Calculated properties

r2SCAN predicts that CsSmCdS3 (space group Cmcm) has a lattice thermal conductivity along a at 300 K by the Boltzmann equation in r2SCAN of 1.91 W/(m K), a lattice thermal conductivity along b at 300 K by the Boltzmann equation in r2SCAN of 0.46 W/(m K), a lattice thermal conductivity along c at 300 K by the Boltzmann equation in r2SCAN of 1.20 W/(m K), a free path beyond which half of the heat is carried at 300 K by the Boltzmann equation in r2SCAN of 7.5 nm, a mean lattice thermal conductivity with one isotope of each element at 300 K by the Boltzmann equation in r2SCAN of 1.21 W/(m K) and a share of the heat-carrying phonons' scattering that is by four-phonon collisions at 300 K by the Boltzmann equation in r2SCAN of 17.7 %.
r2SCAN+rVV10 gives Mg2Al2Se5 (space group P-3m1) a lattice thermal conductivity along a at 300 K by the Boltzmann equation in r2SCAN of 8.38 W/(m K), a lattice thermal conductivity along b at 300 K by the Boltzmann equation in r2SCAN of 8.38 W/(m K), a lattice thermal conductivity along c at 300 K by the Boltzmann equation in r2SCAN of 1.07 W/(m K), a free path beyond which half of the heat is carried at 300 K by the Boltzmann equation in r2SCAN of 28.7 nm, a mean lattice thermal conductivity with one isotope of each element at 300 K by the Boltzmann equation in r2SCAN of 6.17 W/(m K) and a share of the heat-carrying phonons' scattering that is by four-phonon collisions at 300 K by the Boltzmann equation in r2SCAN of 7.5 %.